First-principles data

PBE+D3(BJ) predicts that TaNbWSe4S2 (Cm, #8) has an average distance d_avg from S to the 3 nearest atoms of 2.432 Å and an average distance d_avg from Se to the 3 nearest atoms of 2.582 Å.
DFT (PBEsol) gives Co3Ni3Sn4S4 (Cm, #8) an average distance d_avg from S to the 3 nearest atoms of 2.153 Å.
r2SCAN+D3(BJ) predicts that HfSnS4 (P2/m, #10) has an average distance d_avg from S to the 3 nearest atoms of 2.559 Å.
r2SCAN+D3(BJ) gives W3MoS6Te2 (Pm) an average distance d_avg from S to the 3 nearest atoms of 2.410 Å.
DFT (PBEsol) gives Co3Ni3Sn4Te2S2 (Cm) an average distance d_avg from S to the 3 nearest atoms of 2.149 Å and an average distance d_avg from Te to the 3 nearest atoms of 2.444 Å.
DFT (PBE) predicts that ZrTi3S5O3 (Amm2, #38) has an average distance d_avg from S to the 3 nearest atoms of 2.466 Å.
r2SCAN+rVV10 predicts that WMo3TeS4Se3 (Pm, #6) has an average distance d_avg from S to the 3 nearest atoms of 2.408 Å and an average distance d_avg from Te to the 3 nearest atoms of 2.706 Å.
PBE+D3(BJ) gives Sn4TeSSe6 (Cm) an average distance d_avg from S to the 3 nearest atoms of 2.643 Å and an average distance d_avg from Te to the 3 nearest atoms of 2.900 Å.
DFT (PBEsol) predicts that K2Y2SO3 (Pm, #6) has an average distance d_avg from S to the 3 nearest atoms of 2.706 Å and an average distance d_avg from O to the 3 nearest atoms of 2.302 Å.
PBE+D3(BJ) gives Sb4SeS5 (Cm, #8) an average distance d_avg from S to the 3 nearest atoms of 2.742 Å and an average distance d_avg from Se to the 3 nearest atoms of 2.782 Å.
PBE+D3(BJ) predicts that Sn2TeS2Se (Cm, #8) has an average distance d_avg from S to the 3 nearest atoms of 2.609 Å and an average distance d_avg from Te to the 3 nearest atoms of 2.895 Å.
r2SCAN+D3(BJ) predicts that TaW2ZrSe6S2 (Pm, #6) has an average distance d_avg from S to the 3 nearest atoms of 2.459 Å and an average distance d_avg from Se to the 3 nearest atoms of 2.590 Å.
DFT (PBEsol) predicts that Co3Ni3Sn4TeS3 (Cm, #8) has an average distance d_avg from S to the 3 nearest atoms of 2.161 Å and an average distance d_avg from Te to the 3 nearest atoms of 2.418 Å.
r2SCAN meta-GGA gives WMoS2O2 (Cmmm, #65) an average distance d_avg from S to the 3 nearest atoms of 2.368 Å.
DFT-LDA predicts that Y4SeSTe4 (Imm2, #44) has an average distance d_avg from S to the 3 nearest atoms of 2.519 Å.
DFT (PBEsol) gives Sn3PtSe4S4 (C2/m) an average distance d_avg from S to the 3 nearest atoms of 2.514 Å and an average distance d_avg from Se to the 3 nearest atoms of 2.674 Å.
PBE+D3(BJ) gives Sn2Te2SSe (Cm) an average distance d_avg from S to the 3 nearest atoms of 2.665 Å and an average distance d_avg from Te to the 3 nearest atoms of 2.948 Å.
r2SCAN meta-GGA predicts that HfZr3Se4S4 (C2, #5) has an average distance d_avg from S to the 3 nearest atoms of 2.577 Å and an average distance d_avg from Se to the 3 nearest atoms of 2.638 Å.
PBE+D3(BJ) gives NbSnS4 (P2/m, #10) an average distance d_avg from S to the 3 nearest atoms of 2.539 Å.
PBE+D3(BJ) gives TaZrTe3S (Pm, #6) an average distance d_avg from S to the 3 nearest atoms of 2.494 Å and an average distance d_avg from Te to the 3 nearest atoms of 2.846 Å.
rev-vdW-DF2 predicts that Sn2Ge2S3Te (Pm, #6) has an average distance d_avg from S to the 3 nearest atoms of 2.574 Å.